Computed values

- CuAl2O4H [R-3m], (0001) surface: r²SCAN+U (remark: may be polar) surface formation energy 3.09 J m-2
- lithium praseodymium tantalum oxide (LiPr₂TaO₆) [P2₁/c], (11-2)-oriented surface: r2SCAN meta-GGA surface formation energy 1.11 J m-2
- strontium hafnium tantalum nitride (Sr₃Hf₂Ta₂N₈) [C2/m], (11-1)-oriented surface: r2SCAN meta-GGA surface formation energy 0.84 J m-2
- Mn₂Si(P₂O₇)₂(110) surface [C2/c]: r²SCAN+U surface formation energy 0.75 J m-2
- monazite-type BiPO₄(110) surface: r2SCAN meta-GGA surface formation energy 0.46 J m-2
- Ag₄AuRu₃(SO₄)₈(11-1) surface [P-1]: r2SCAN meta-GGA surface formation energy 0.38 J m-2
- Ti₃TaNbC₄N(010) surface [Cm]: r2SCAN meta-GGA surface formation energy 1.71 J m-2
- CaTa2O4 [Cmcm], (131) surface: r2SCAN meta-GGA (remark: perhaps lowered by a distortion) surface formation energy 0.66 J m-2
- AgIn₃Sb₂Te₂(001) surface [P-4m2]: r²SCAN+rVV10 surface formation energy 0.29 J m-2
- barium zinc oxide (BaZnO₂) [P3₁21], (0001)-oriented surface: r2SCAN meta-GGA surface formation energy 0.92 J m-2
- Ca₈Mn₁₅SiBP₁₅(11-1) surface [P1]: r2SCAN meta-GGA (remark: may be polar) surface formation energy 1.05 J m-2
- Ba₄AgCu₃S₄F₄(100) surface [P-42m]: r2SCAN meta-GGA surface formation energy 0.62 J m-2
- Cd₂₁Se₂₂S(110) surface [P-1]: r2SCAN meta-GGA (remark: perhaps lowered by a distortion) surface formation energy 0.39 J m-2
- NdMg₂SbO₆(01-15) surface [R-3]: r2SCAN meta-GGA surface formation energy 1.38 J m-2
- V3Cr3C [Fd-3m], (331) surface, no spin: r2SCAN meta-GGA surface formation energy 3.32 J m-2
- Hf4ZnPb2C2 [R3m], (0001) surface: r2SCAN meta-GGA surface formation energy 0.10 J m-2
- pyrochlore Ca₂Ru₂O₇(311) surface: r2SCAN meta-GGA (remark: may be polar) surface formation energy 1.49 J m-2
- Si₅O(PO₄)₆(10-14) surface [R-3]: r²SCAN+rVV10 (remark: perhaps lowered by a distortion) surface formation energy 1.65 J m-2
- RhBe [Pm-3m], (310) surface: r2SCAN meta-GGA surface formation energy 2.53 J m-2
- cesium copper gold sulfide (Cs₂Cu₃Au₃S₄) [Cm], (11-1)-oriented surface: r²SCAN+rVV10 surface formation energy 0.31 J m-2
- intermetallic YZn₂(031) surface [Imma]: r2SCAN meta-GGA (remark: perhaps lowered by a distortion) surface formation energy 1.33 J m-2
- K₂PbSnI₂Cl₄(110) surface [P2₁/c]: r²SCAN+rVV10 surface formation energy 0.22 J m-2
- lead oxide (PbO) [Imma], (001)-oriented surface: r2SCAN meta-GGA surface formation energy 0.19 J m-2
- Ca₃Cd₂As₂Se₂(0001) surface [R-3m]: r²SCAN+rVV10 surface formation energy 0.70 J m-2